Simulation summary

| Formula | System | Theory | Remark | IP_vert [eV] | Adiabatic IP [eV] | Vertical first electron affinity [eV] | Adiabatic electron affinity [eV] | Vertical detachment energy of the anion [eV] |
|---|---|---|---|---|---|---|---|---|
| gaseous In(iPr)2 | name: diisopropylindium | B2GP-PLYP-D3(BJ)//ωB97X-D3(BJ) | not checked against measurements | 6.31 | 5.51 | 0.88 | 1.35 | 1.56 |